| compound | system | functional | remark | change in the ideal tensile strength from the perfect crystal's (that being pulled the same way in its smallest cell) [%] |
|---|---|---|---|---|
| Σ3 (111)[1-10] symmetric tilt grain boundary in L12 Al3Sc | pulled along its normal at 0 K with the lateral lattice held, 40-site bicrystal 5.8 Å across at its narrowest with boundaries 12 Å apart | RPBE | not checked against measurements | -10.0 |